Relaxed structures from a DFT study of F on O's site next to a vacancy of O in SiO2 (P3221)

They can include metastable forms and reference structures, such as a clean host or a free molecule. Learned potentials proposed many of the starting structures, and made any amorphous part.

A periodic cell (FO94Si48, charge -1), relaxed in HSE06:
143
Lattice="-12.2981 4.2602 0 -2.4596 -12.7805 0 7.3788 4.2602 10.8321" pbc="T T T"
Si -8.519 -6.254 0.014
Si -11.009 -1.971 0.036
Si -8.576 2.232 0.035
Si -3.571 -6.218 0.063
O -4.693 -10.202 0.633
O -12.047 -5.994 0.626
O -11.974 2.449 0.586
O -7.112 2.541 0.633
O -4.634 -1.798 0.65
O -9.559 -1.725 0.688
O -7.111 -6.001 0.758
O -2.175 -5.927 0.794
O -2.226 -10.92 1.148
O -9.59 -6.797 1.092
O -4.632 -6.791 1.137
O -7.104 -2.445 1.138
O -2.164 -2.442 1.137
O -12.028 -2.469 1.164
O -9.54 1.706 1.206
O -4.652 1.795 1.152
Si -3.677 -10.678 1.802
Si -11.03 -6.527 1.762
Si -3.611 -2.256 1.808
Si -8.545 -2.241 1.824
Si -11.035 1.914 1.798
Si -6.108 2.026 1.782
Si -6.044 -6.527 1.853
Si -1.12 -6.423 1.937
O -11.579 -7.897 2.398
O 0.691 -3.72 2.369
O -6.637 0.63 2.37
O -1.71 0.713 2.448
O -6.58 -7.917 2.467
O -1.663 -7.856 2.477
O -9.037 -3.635 2.46
O -4.08 -3.62 2.523
O -10.899 -5.424 2.925
O 1.32 -1.158 2.894
O -3.564 -1.093 2.919
O -3.585 -9.555 2.96
O -5.851 -5.462 3.05
O -8.454 -1.143 3.003
O -6.018 3.117 2.965
O -0.943 -5.404 3.14
Si -7.523 -8.542 3.615
Si -2.562 -8.499 3.64
Si -10.001 -4.269 3.597
Si -7.466 -0.015 3.591
Si -2.583 -0.015 3.593
Si -10.025 4.206 3.553
Si -4.929 -4.311 3.713
Si 0.204 -4.303 3.867
O -10.964 -3.166 4.223
O -8.45 -7.399 4.258
O -3.504 1.081 4.328
O 1.345 1.051 4.264
O -3.386 -7.368 4.43
O -5.921 -3.243 4.394
O -8.298 1.104 4.36
O -0.997 -3.346 4.532
F 1.413 -3.385 4.625
O -6.419 -0.675 4.613
O -1.621 -0.745 4.648
O -1.629 -9.231 4.727
O -9.039 3.593 4.667
O -9.071 -4.908 4.755
O -4.129 3.597 4.759
O -3.94 -4.888 4.858
Si 1.047 -6.113 5.159
Si -8.538 -6.273 5.409
Si -6.121 -2.024 5.428
Si -3.608 2.236 5.439
Si 1.305 2.181 5.406
Si -8.516 2.279 5.428
Si -1.138 -2.057 5.465
Si -3.442 -6.248 5.607
O -7.083 -6.023 6.05
O 2.408 -5.919 6.078
O 2.76 2.405 6.055
O -2.165 2.508 6.093
O -7.074 2.616 6.084
O -0.124 -6.592 6.209
O -4.768 -1.762 6.249
O 0.218 -1.604 6.223
O -7.348 -2.363 6.407
O -4.615 -6.722 6.635
O -2.243 -2.425 6.595
O 2.788 -2.369 6.635
O 0.289 1.737 6.578
O -4.633 1.765 6.586
O -7.07 5.994 6.574
Si -1.494 -6.383 7.017
Si -8.772 -2.129 7.128
Si -6.091 -6.507 7.225
Si 1.305 -2.21 7.242
Si -6.091 2.029 7.214
Si -1.152 1.996 7.24
Si 3.772 1.959 7.224
Si -3.66 -2.242 7.309
O -1.764 -7.775 7.832
O 3.138 -7.797 7.823
O 0.783 -3.63 7.804
O -6.656 0.638 7.789
O -1.695 0.63 7.891
O 3.264 0.593 7.906
O -4.159 4.891 7.859
O -4.13 -3.643 7.955
O -1.271 -5.226 8.154
O 3.705 -5.286 8.308
O -6.059 -5.378 8.376
O -5.984 3.087 8.423
O -1.056 3.121 8.387
O 3.843 3.106 8.353
O 1.411 -1.183 8.491
O -3.55 -1.135 8.477
Si -0.222 -4.249 8.903
Si 2.313 -8.526 8.995
Si -7.578 0.038 8.97
Si -5.067 4.256 9.034
Si -0.143 4.294 9.007
Si -5.114 -4.275 9.066
Si -2.6 0.015 9.077
Si 2.332 -0.009 9.081
O 1.359 -7.465 9.729
O -6.058 -3.143 9.702
O -1.031 -3.072 9.652
O 3.913 -3.038 9.699
O 1.37 1.14 9.672
O -3.526 1.159 9.718
O -6.039 5.368 9.663
O -1.106 5.372 9.713
O 0.661 -4.991 10.032
O -6.628 -0.641 10.079
O 5.77 3.626 10.094
O 0.842 3.662 10.123
O -4.216 -4.925 10.228
O -1.637 -0.594 10.221
O -4.107 3.664 10.18
O 3.266 -0.572 10.269
Si 1.254 -6.271 10.796
Si -6.123 -1.976 10.811
Si 1.298 2.277 10.813
Si 6.235 2.252 10.8

A periodic cell (FO94Si48, charge +2, net moment 1 μB), relaxed in HSE06:
143
Lattice="-12.2981 4.2602 0 -2.4596 -12.7805 0 7.3788 4.2602 10.8321" pbc="T T T"
Si -3.554 -6.273 0.032
Si -1.152 -2.014 0.032
Si -5.995 -1.987 0.069
O -4.604 -10.296 0.634
O -11.993 -6.03 0.606
O -7.042 -6.008 0.593
O -7.073 2.422 0.585
O -11.975 2.471 0.641
O -2.081 -6.112 0.663
O -9.489 -1.707 0.652
O -4.568 -1.688 0.758
O -11.909 -2.647 1.004
O -9.516 -6.661 1.125
O -2.15 -11.045 1.169
O -4.588 -6.724 1.179
O -7.035 -2.448 1.212
O -9.519 1.715 1.179
O -4.608 1.791 1.16
O -2.105 -2.495 1.25
Si -1.035 -6.689 1.722
Si -3.604 -10.777 1.801
Si -10.978 -6.491 1.766
Si -6.06 -6.487 1.786
Si -8.499 -2.214 1.825
Si -10.954 2.049 1.802
Si -6.073 2.01 1.785
Si -3.561 -2.23 1.898
O -1.563 -8.022 2.428
O -11.445 -7.889 2.407
O -6.6 -7.857 2.435
O -9.037 -3.607 2.431
O -4.09 -3.617 2.513
O 0.815 -3.58 2.536
O -6.58 0.645 2.475
O -1.668 0.639 2.484
O -0.883 -5.584 2.929
O -10.934 -5.366 2.925
O -6.022 -5.348 2.927
O 1.407 -1.087 2.941
O -6.035 3.17 2.906
O -3.534 -9.651 2.959
O -8.479 -1.104 2.993
O -3.425 -1.172 3.116
Si -0.254 -4.251 3.487
Si -7.574 -8.467 3.565
Si -2.58 -8.523 3.584
Si -9.973 -4.254 3.564
Si -5.093 -4.235 3.617
Si -7.533 0.043 3.625
Si -9.936 4.31 3.567
Si -2.608 0.095 3.664
O -8.527 -7.327 4.185
O -3.479 -7.321 4.164
O -10.926 -3.081 4.191
O -6.03 -3.086 4.243
O -3.61 1.223 4.219
O 1.435 1.219 4.169
O -8.481 1.18 4.258
O -1.702 -9.11 4.808
O -4.196 -4.879 4.795
F 0.787 -4.922 4.797
O -9.104 -4.848 4.778
O -6.629 -0.59 4.801
O -9.049 3.695 4.76
O -4.216 3.705 4.769
O -1.657 -0.322 4.925
Si -8.583 -6.254 5.387
Si -3.664 -6.277 5.381
Si -6.132 -1.988 5.414
Si -8.59 2.3 5.413
Si -3.724 2.318 5.398
Si 1.31 2.273 5.372
Si 1.305 -6.422 5.476
O -7.124 -6.041 6.025
O -2.235 -6 6.083
O -9.608 -1.776 6.122
O -4.689 -1.758 6.098
O -7.181 2.525 6.144
O -2.274 2.523 6.108
O 2.7 2.508 6.128
Si -1.29 -0.936 6.333
O 0.229 -1.372 6.406
O 0.223 1.673 6.431
O -4.679 -6.856 6.492
O 0.184 -6.804 6.513
O 2.607 -2.464 6.482
O -4.707 1.77 6.544
O -7.125 6.014 6.541
O -7.137 -2.509 6.562
O -2.211 -2.162 6.776
Si -1.173 1.993 7.121
Si -6.113 -6.553 7.169
Si -1.255 -6.558 7.228
Si 3.746 1.979 7.241
Si -8.554 -2.281 7.268
Si -3.748 -2.199 7.31
Si 1.291 -2.188 7.345
Si -6.137 2.002 7.25
O -1.671 0.35 7.546
O -1.778 -7.955 7.828
O 0.681 -3.607 7.798
O 3.223 -7.925 7.887
O -4.11 -3.628 7.912
O -6.62 0.602 7.877
O 3.233 0.59 7.876
O -4.184 4.873 7.86
O -5.996 -5.411 8.3
O -1.081 -5.462 8.386
O 3.802 -5.406 8.4
O -1.017 2.902 8.423
O -6.009 3.088 8.434
O 3.842 3.078 8.416
O -3.755 -1.052 8.467
O 1.527 -1.247 8.623
Si -5.076 -4.315 9.021
Si -0.156 -4.296 9.006
Si -7.544 -0.016 9.045
Si -2.632 -0.047 8.985
Si -0.15 4.152 9.04
Si -5.09 4.259 9.043
Si 2.304 -8.554 9.062
Si 2.432 -0.013 9.138
O -3.283 1.305 9.491
O 1.364 -7.41 9.683
O -6.005 -3.183 9.686
O -1.094 -3.177 9.681
O 3.839 -3.126 9.696
O -1.132 5.244 9.693
O -6.027 5.382 9.71
O 1.487 1.111 9.789
O -1.594 -0.656 10.022
O -4.147 -4.999 10.141
O 0.832 -4.896 10.124
O -6.603 -0.663 10.18
O 0.854 3.604 10.165
O 5.699 3.622 10.227
O -4.126 3.663 10.203
O 3.44 -0.573 10.258
Si 1.317 -6.267 10.822
Si -6.079 -2.041 10.826
Si -1.11 -2.012 10.79
Si -3.519 2.294 10.768
Si -1.156 6.42 10.808

A periodic cell (FO94Si48, charge +3), relaxed in HSE06:
143
Lattice="-12.2981 4.2602 0 -2.4596 -12.7805 0 7.3788 4.2602 10.8321" pbc="T T T"
Si -3.617 -6.316 0.015
Si -1.1 -1.984 0.009
Si -6.027 -10.553 0.062
Si -13.425 -6.355 0.083
Si -8.667 -6.297 0.173
O -9.307 -10.086 0.343
O -7.132 -6.1 0.596
O -4.613 -1.859 0.597
O -9.559 -1.779 0.582
O -4.652 -10.126 0.74
O -2.188 -5.989 0.698
O -11.918 2.459 0.658
O -12.021 -6.335 0.872
O -12.01 -2.587 1.071
O -2.235 -11.057 1.159
O -4.647 -6.775 1.157
O -7.111 -2.509 1.159
O -2.104 -2.447 1.186
O -4.568 1.574 1.172
O -9.379 1.97 1.223
O -9.523 -6.671 1.493
Si -5.989 2.011 1.741
Si -1.138 -6.593 1.752
Si -6.102 -6.511 1.776
Si -8.583 -2.266 1.761
Si -3.601 -2.289 1.776
Si -10.892 2.074 1.818
Si -3.646 -10.746 1.851
Si -11.01 -6.56 2.096
O -6.815 0.727 2.182
O -4.059 -3.686 2.432
O -1.772 0.647 2.411
O -6.597 -7.881 2.462
O -1.668 -7.929 2.458
O -9.168 -3.595 2.454
O -11.34 0.667 2.521
O -0.912 -5.484 2.936
O -6.049 -5.347 2.888
O -8.535 -1.11 2.902
O -3.615 -1.149 2.92
O -5.986 3.137 2.866
O 1.396 -1.089 3.002
O -8.886 4.859 2.958
O -3.507 -9.694 3.058
O -11.071 -5.313 3.113
Si -7.559 0.032 3.445
Si -0.162 -4.216 3.461
Si -7.517 -8.514 3.609
Si -2.597 -8.508 3.646
Si -5.08 -4.249 3.553
Si -2.681 -0.012 3.563
Si -10.017 -4.229 3.66
Si 2.207 0.006 3.831
O -5.989 -3.051 4.133
O -8.461 1.211 4.129
O -3.529 -7.348 4.248
O -1.109 -3.213 4.22
O -8.482 -7.421 4.284
O -3.605 1.094 4.269
O -10.911 -3.077 4.401
O 1.273 1.138 4.424
O -6.548 -0.528 4.561
O -9.016 -4.867 4.737
O -1.695 -0.673 4.667
O -4.144 3.593 4.745
O -1.652 -9.079 4.829
O -4.217 -4.88 4.764
F 0.813 -4.875 4.774
Si -1.238 -2.04 5.339
Si -6.055 -1.912 5.263
O 2.722 -0.871 5.26
Si -8.502 -6.246 5.397
Si -3.667 -6.242 5.409
Si -3.623 2.226 5.417
Si -8.507 2.019 5.49
Si 1.285 2.342 5.527
Si 1.319 -6.322 5.606
O 0.272 -1.873 5.896
O -7.04 -6.015 6.015
O -4.618 -1.681 5.95
O -2.219 -5.956 6.082
O -7.113 2.432 6.096
O -2.162 2.416 6.062
O 2.772 2.522 6.108
O -9.592 -1.631 6.221
O -7.097 -2.359 6.409
O -2.2 -2.523 6.515
O -4.62 -6.784 6.589
O 2.724 -2.829 6.572
Si 1.654 -1.611 6.576
O -4.627 1.773 6.591
O -7.043 6.095 6.576
O 0.198 -6.55 6.693
O 0.312 1.839 6.701
Si -3.673 -2.239 7.132
Si -6.087 -6.538 7.205
Si -8.448 -2.215 7.246
Si -1.316 -6.509 7.281
Si -6.053 1.986 7.275
Si -1.193 1.964 7.268
Si 3.831 2.107 7.257
O -4.247 -3.614 7.741
O -1.759 -7.952 7.824
O -8.935 -3.635 7.816
O -4.168 4.869 7.839
O -1.623 0.543 7.894
O -6.536 0.599 7.918
O 1.512 -0.921 7.981
O 3.402 0.746 7.981
O -3.574 -1.164 8.32
O -6.021 -5.433 8.385
O -6.05 3.14 8.387
O -1.195 3.089 8.43
O 3.889 3.26 8.372
O -1.38 -5.491 8.543
O 3.994 -5.474 8.484
Si -5.09 -4.256 8.948
Si 2.447 -8.466 9.022
Si -2.628 -0.062 9.007
Si 2.373 0.043 8.985
Si -0.174 4.169 9.022
Si -5.084 4.266 9.019
Si -7.385 -0.058 9.124
O -3.547 1.12 9.591
O 1.554 -7.284 9.659
O -5.983 -3.174 9.717
O 1.334 1.041 9.681
O -5.984 5.417 9.69
O 3.931 -3.231 9.769
O -1.044 5.322 9.761
Si -1.025 -4.844 9.944
O -4.034 -4.881 10.031
O -1.463 -3.329 10.019
O 3.191 -0.757 10.096
O 0.82 3.562 10.127
O -1.801 -0.739 10.222
O -4.155 3.62 10.169
O 5.812 3.67 10.186
O -6.403 -0.664 10.259
O 0.504 -5.008 10.367
Si -1.132 6.554 10.746
Si -3.628 2.221 10.759
Si 1.294 2.185 10.82

A periodic cell (FO94Si48, charge +2, net moment 1 μB), relaxed in HSE06:
143
Lattice="-12.2981 4.2602 0 -2.4596 -12.7805 0 7.3788 4.2602 10.8321" pbc="T T T"
Si -3.587 -6.278 0.03
Si -13.433 -6.232 0.007
Si -1.066 -2.026 0.017
Si -6.031 -10.67 0.123
Si -8.545 -6.265 0.083
Si -6.042 -1.987 0.105
O -9.3 -10.107 0.33
O -7.029 -6.108 0.578
O -11.954 -5.961 0.586
O -9.522 -1.843 0.584
O -2.123 -6.036 0.666
O -4.583 -1.739 0.737
O -11.889 2.445 0.658
O -4.628 -10.297 0.776
O -11.964 -2.619 1.101
O -2.116 -10.949 1.203
O -4.573 -6.803 1.192
O -2.078 -2.472 1.193
O -4.596 1.514 1.24
O -9.357 1.947 1.194
O -7.07 -2.433 1.27
O -9.491 -6.483 1.364
Si -1.098 -6.598 1.763
Si -6.04 -6.526 1.788
Si -11.025 -6.383 1.829
Si -8.574 -2.253 1.816
Si -6.025 1.992 1.763
Si -10.854 2.082 1.825
Si -3.555 -10.777 1.896
Si -3.539 -2.259 1.852
O -6.883 0.75 2.244
O -11.516 -7.815 2.368
O -6.567 -7.882 2.475
O -1.652 -7.907 2.494
O -9.109 -3.599 2.52
O -4.045 -3.65 2.482
O -1.558 0.598 2.529
O -11.304 0.657 2.491
O -5.999 3.17 2.829
O -0.897 -5.452 2.915
O -6.007 -5.35 2.889
O -8.622 -1.076 2.928
O -11.087 -5.291 3.017
O -3.432 -1.168 3.033
O 1.455 -1.09 3.002
O -3.506 -9.668 3.058
Si -0.121 -4.198 3.447
Si -7.652 0.061 3.511
Si -7.52 -8.517 3.6
Si -5.07 -4.242 3.583
Si -9.902 4.351 3.592
Si -2.581 -8.505 3.672
Si -10.043 -4.252 3.654
Si -2.491 -0.038 3.684
O -1.017 -3.175 4.225
O -6.005 -3.081 4.189
O -8.538 1.181 4.236
O -8.473 -7.41 4.261
O -3.527 -7.362 4.291
O -3.435 1.087 4.331
O 1.459 1.204 4.268
O -10.961 -3.096 4.36
O -6.603 -0.562 4.556
F 0.827 -4.888 4.749
O -4.173 3.559 4.733
O -8.851 3.748 4.653
O -1.627 -9.089 4.834
O -9.135 -4.925 4.794
O -4.206 -4.887 4.781
O -1.545 -0.695 4.827
Si -6.125 -1.916 5.293
Si -8.573 -6.3 5.428
Si -3.685 -6.25 5.443
Si -3.589 2.24 5.446
Si -8.474 2.346 5.354
Si -1.219 -2.134 5.466
Si 1.338 2.294 5.455
Si 1.291 -6.336 5.561
O -4.723 -1.619 6.012
O -7.007 2.464 5.986
O -7.125 -6.022 6.072
O -2.248 -5.98 6.136
O -2.159 2.571 6.108
O -9.617 -1.657 6.165
O 2.766 2.532 6.154
O -2.393 -2.687 6.39
O -7.158 -2.392 6.44
O 0.107 -2.185 6.36
O 2.724 -2.265 6.483
O -4.676 -6.76 6.603
O -4.586 1.741 6.609
O 0.296 1.77 6.567
O -7.096 5.955 6.591
O 0.19 -6.565 6.666
Si 1.413 -1.348 6.826
Si -3.758 -2.274 7.119
Si -6.139 -6.543 7.236
Si -8.524 -2.215 7.244
Si -6.061 1.979 7.201
Si -1.156 1.981 7.222
Si -1.301 -6.529 7.298
Si 3.78 1.987 7.283
O -4.38 -3.625 7.73
O -9.02 -3.625 7.84
O -6.618 0.602 7.821
O -1.672 0.56 7.774
O -4.171 4.838 7.85
O -1.702 -7.979 7.854
O 3.24 0.639 7.967
O -3.515 -1.23 8.315
O -6.088 -5.458 8.439
O 3.85 -5.409 8.435
O 1.374 -1.106 8.436
O -6.044 3.091 8.371
O 3.923 3.111 8.429
O -1.063 3.018 8.462
O -1.333 -5.513 8.559
Si -2.574 -0.091 8.942
Si 2.425 -8.547 9.044
Si -5.159 -4.262 8.975
Si -7.507 0.018 9.028
Si -5.077 4.199 9.021
Si 2.315 0.012 9.139
Si -0.123 4.164 9.057
O -3.504 1.031 9.62
O 1.491 -7.422 9.727
O -6.029 -3.157 9.741
O 3.865 -3.107 9.682
O -5.959 5.345 9.726
O -1.041 5.334 9.713
O 1.382 1.137 9.802
O -4.054 -4.875 10.016
Si -0.965 -4.881 9.962
O -1.363 -3.358 10.022
O -1.596 -0.733 10.052
O -4.123 3.537 10.143
O -6.556 -0.603 10.17
O 0.844 3.642 10.23
O 5.855 3.623 10.175
O 3.256 -0.623 10.275
O 0.549 -5.097 10.413
Si -1.128 6.558 10.718
Si -3.591 2.154 10.764

A periodic cell (FO94Si48, charge +3), relaxed in HSE06:
143
Lattice="-12.2981 4.2602 0 -2.4596 -12.7805 0 7.3788 4.2602 10.8321" pbc="T T T"
Si -6.069 -10.527 0.001
Si -3.584 -6.273 0.023
Si -1.172 -2.036 0.043
Si -5.994 -1.973 0.073
O -4.612 -10.282 0.642
O -11.99 -6.043 0.612
O -7.039 -6.004 0.585
O -11.986 2.445 0.649
O -7.052 2.433 0.565
O -2.1 -6.114 0.66
O -9.523 -1.726 0.657
O -4.563 -1.677 0.751
O -11.912 -2.705 0.952
O -9.504 -6.639 1.136
O -2.157 -11.046 1.157
O -4.597 -6.728 1.183
O -7.034 -2.403 1.233
O -9.496 1.778 1.183
O -4.61 1.777 1.172
O -2.114 -2.526 1.257
Si -1.053 -6.787 1.634
Si -3.611 -10.787 1.798
Si -10.968 -6.484 1.768
Si -6.073 -6.494 1.787
Si -8.504 -2.199 1.821
Si -6.078 2.011 1.786
Si -10.916 2.158 1.78
Si -3.571 -2.237 1.897
O -1.577 -8.059 2.419
O -11.411 -7.872 2.443
O -6.618 -7.865 2.427
O -9.016 -3.595 2.449
O -4.123 -3.622 2.495
O -1.675 0.621 2.462
O -6.62 0.651 2.472
O 0.902 -3.489 2.607
O -0.782 -5.65 2.871
O -6.038 -5.363 2.937
O -10.944 -5.333 2.913
O 1.396 -1.01 2.932
O -6.051 3.167 2.911
O -3.536 -9.68 2.978
O -8.564 -1.066 2.977
O -3.427 -1.185 3.12
Si 0.307 -4.679 3.32
Si -7.586 -8.469 3.565
Si -2.601 -8.538 3.594
Si -9.951 -4.265 3.555
Si -5.107 -4.243 3.611
Si -7.571 0.052 3.622
Si -9.922 4.352 3.596
Si -2.609 0.088 3.653
O -3.486 -7.314 4.143
O -8.533 -7.317 4.185
O -6.05 -3.1 4.244
O -10.9 -3.04 4.193
O -3.606 1.219 4.209
O 1.457 1.266 4.187
O -8.525 1.18 4.264
O -1.701 -9.077 4.822
O -4.187 -4.873 4.781
F 0.769 -4.867 4.831
O -9.142 -4.845 4.813
O -6.688 -0.618 4.79
O -9.071 3.695 4.787
O -4.225 3.703 4.767
O -1.64 -0.321 4.904
Si -8.593 -6.265 5.403
Si -3.668 -6.274 5.368
Si -6.131 -1.993 5.405
Si -8.602 2.298 5.429
Si -3.725 2.314 5.389
Si 1.314 2.308 5.396
Si 1.383 -6.649 5.631
O -7.137 -6.039 6.037
O -2.219 -6.016 6.054
O -4.682 -1.737 6.062
O -7.18 2.51 6.133
O -2.274 2.522 6.102
O 2.706 2.559 6.149
O -9.577 -1.834 6.194
Si -1.282 -0.941 6.311
O 0.235 -1.387 6.389
O 0.231 1.7 6.449
O -4.678 -6.842 6.487
O 2.609 -2.475 6.508
O -4.706 1.76 6.535
O 0.169 -6.879 6.562
O -7.094 -2.529 6.589
O -7.138 6 6.551
O -2.208 -2.168 6.743
Si -1.18 1.994 7.122
Si -1.298 -6.571 7.244
Si -6.112 -6.549 7.173
Si -6.134 1.995 7.241
Si -8.483 -2.321 7.342
Si -3.747 -2.199 7.274
Si 3.737 1.981 7.258
Si 1.282 -2.192 7.353
O -1.662 0.339 7.527
O -1.829 -7.963 7.828
O 0.67 -3.615 7.8
O 3.253 -7.962 7.923
O -4.124 -3.627 7.868
O -6.617 0.599 7.88
O 3.195 0.598 7.875
O -4.171 4.874 7.868
O -5.999 -5.408 8.306
O -1.094 -5.464 8.377
O -3.749 -1.067 8.444
O -1.047 2.891 8.438
O -6.01 3.088 8.422
O 3.849 3.072 8.439
O 3.844 -5.437 8.453
O 1.498 -1.245 8.629
Si -5.074 -4.298 9
Si -0.17 -4.297 9.01
Si -2.622 -0.064 8.955
Si -5.095 4.257 9.034
Si 2.308 -8.567 9.097
Si -7.523 -0.009 9.064
Si 2.403 -0.01 9.142
Si -0.183 4.142 9.051
O -3.277 1.298 9.44
O 1.373 -7.405 9.686
O -6 -3.16 9.668
O -1.11 -3.179 9.682
O 3.834 -3.129 9.695
O -1.153 5.244 9.708
O -6.03 5.379 9.708
O 1.464 1.11 9.809
O -1.597 -0.653 10.015
O -4.132 -4.973 10.118
O 0.811 -4.904 10.129
O -6.575 -0.628 10.212
O -4.149 3.645 10.21
O 0.843 3.611 10.163
O 3.424 -0.573 10.25
O 5.693 3.617 10.269
Si -3.521 2.264 10.715
Si -6.076 -2.035 10.825
Si -1.108 -2.007 10.785
Si -1.135 6.45 10.788

A periodic cell (FO94Si48, charge +1), relaxed in HSE06:
143
Lattice="-12.2981 4.2602 0 -2.4596 -12.7805 0 7.3788 4.2602 10.8321" pbc="T T T"
Si -3.539 -6.295 0.022
Si -1.146 -2.005 0.013
Si -6.001 -2.007 0.08
O -4.61 -10.322 0.637
O -2.061 -6.15 0.616
O -11.987 -6.028 0.611
O -7.039 -6.014 0.607
O -9.468 -1.7 0.644
O -7.105 2.384 0.614
O -11.974 2.541 0.594
O -4.576 -1.697 0.765
O -11.901 -2.602 1.035
O -9.515 -6.655 1.142
O -4.621 1.772 1.141
O -2.145 -11.042 1.163
O -4.579 -6.733 1.174
O -7.039 -2.488 1.214
O -2.113 -2.509 1.213
O -9.566 1.669 1.161
Si -3.594 -10.771 1.803
Si -1.027 -6.6 1.765
Si -10.98 -6.487 1.782
Si -6.045 -6.494 1.791
Si -8.504 -2.227 1.829
Si -11.017 1.998 1.783
Si -6.076 1.988 1.791
Si -3.552 -2.237 1.893
O -1.534 -7.972 2.446
O -11.447 -7.892 2.407
O -6.587 -7.864 2.438
O -9.064 -3.611 2.432
O 0.633 -3.583 2.422
O -4.091 -3.62 2.508
O -6.549 0.626 2.507
O -1.642 0.651 2.511
O -3.515 -9.621 2.93
O -0.978 -5.465 2.9
O -10.945 -5.369 2.944
O -5.997 -5.362 2.937
O 1.411 -1.117 2.912
O -6.021 3.162 2.898
O -8.449 -1.123 2.997
O -3.419 -1.161 3.094
Si -0.682 -3.917 3.385
Si -9.95 4.277 3.546
Si -7.566 -8.476 3.564
Si -2.553 -8.503 3.574
Si -10.003 -4.234 3.584
Si -5.067 -4.247 3.628
Si -7.519 0.019 3.644
Si -2.598 0.089 3.668
O -8.52 -7.339 4.185
O -3.476 -7.333 4.18
O -10.943 -3.082 4.218
O -3.607 1.218 4.214
O 1.417 1.185 4.154
O -6.009 -3.104 4.259
O -8.459 1.162 4.268
O -9.059 3.674 4.745
O -1.697 -9.133 4.793
O -9.097 -4.854 4.765
O -4.17 -4.886 4.805
O -6.621 -0.616 4.826
O -4.211 3.695 4.769
F 0.869 -4.911 4.944
O -1.674 -0.322 4.947
Si -8.579 -6.252 5.377
Si -3.631 -6.282 5.394
Si -6.106 -2.01 5.434
Si 1.307 2.247 5.35
Si -8.591 2.289 5.41
Si -3.722 2.307 5.398
Si 1.307 -6.345 5.47
O -7.117 -6.041 6.013
O -2.211 -6.039 6.108
O -9.546 -1.862 6.106
O -4.654 -1.768 6.098
O -7.178 2.533 6.137
O -2.275 2.51 6.113
O 2.701 2.466 6.102
Si -1.279 -0.96 6.333
O 0.245 -1.363 6.412
O 0.222 1.66 6.42
O -4.668 -6.851 6.494
O 2.624 -2.466 6.5
O -4.711 1.76 6.538
O -7.117 6.012 6.536
O 0.244 -6.838 6.56
O -7.077 -2.54 6.605
O -2.189 -2.174 6.818
Si -1.168 1.977 7.121
Si -6.106 -6.551 7.159
Si -1.2 -6.581 7.234
Si -6.141 2.003 7.245
Si 3.748 1.972 7.226
Si -8.525 -2.321 7.265
Si -3.732 -2.208 7.326
Si 1.297 -2.195 7.344
O -1.668 0.344 7.557
O 0.686 -3.601 7.823
O -4.18 4.871 7.839
O -1.742 -7.972 7.85
O -9.026 -3.702 7.91
O -4.101 -3.634 7.928
O -6.628 0.606 7.872
O 3.25 0.586 7.88
O -5.995 -5.412 8.294
O -1.067 -5.475 8.4
O 3.816 -5.434 8.394
O -1.004 2.892 8.416
O -6.003 3.093 8.424
O 3.825 3.088 8.387
O -3.754 -1.053 8.477
O 1.533 -1.248 8.62
Si 2.293 -8.555 9.046
Si -5.072 -4.328 9.03
Si -0.154 -4.302 9.016
Si -7.547 -0.031 9.036
Si -2.629 -0.048 8.997
Si -0.14 4.142 9.041
Si -5.078 4.261 9.03
Si 2.443 -0.022 9.136
O -3.281 1.296 9.519
O 1.359 -7.398 9.655
O -5.993 -3.19 9.694
O -1.098 -3.194 9.707
O 3.819 -3.151 9.686
O -1.132 5.23 9.685
O -6.012 5.392 9.688
O 1.499 1.102 9.789
O -1.586 -0.668 10.025
O -4.149 -5.023 10.146
O 0.837 -4.892 10.14
O -6.595 -0.67 10.166
O 0.84 3.586 10.185
O 5.65 3.618 10.234
O -4.103 3.667 10.175
O 3.447 -0.592 10.252
Si 1.314 -6.277 10.814
Si -6.069 -2.04 10.824
Si -1.108 -2.019 10.804
Si -3.516 2.307 10.789
Si -1.186 6.386 10.82
